When Ga2Au2LaSr [P-3m1, no. 164] is calculated with DFT-PBEsol, the ΔHf is -0.7 eV/atom. When ZrTa2C [Cmmm] is calculated with PET-OMat-S (machine-learned potential), the wavenumber of the lowest-lying optical phonon at the Brillouin zone centre (negative if imaginary) is 123.1 1/cm. We ran MGGAC on Cu2BeSiS4 [I-42m, no. 121] and found that its calculated minimum vertical band gap is 2.295 eV. We ran hybrid DFT (HSE06) on Ti8TaZrHf2 [C2/m, no. 12] and found that its D(E) averaged from about 0.4 eV below to about 0.4 eV above EF is 0.762 states/eV per atom and its mixing energy relative to HfZrTi4 and HfTaTi4 in the Immm structure is 5.473 meV atom⁻¹. We ran PBEsol+DMFT on Al3Cr [I4/mmm, no. 139] and found that its highest long-lived on-site d-electron moment in the paramagnetic (PM) phase is 1.704 Bohr magnetons and its maximum instantaneous local moment of a d shell is 2.506 Bohr magnetons. We ran DFT-PBEsol on Zn2HgPI3 [Pm] and found that its incompressibility is 21 GPa. We ran hybrid DFT (HSE06) on Sn3Ba2O8 [C2/m, no. 12] and found that its calculated minimum vertical band gap is 4.442 eV. We ran LDA+SOC on Ni2B [I4/mcm, no. 140] and found that its D(E) averaged from about 0.2 eV below to about 0.2 eV above EF is 0.608 states/eV per atom.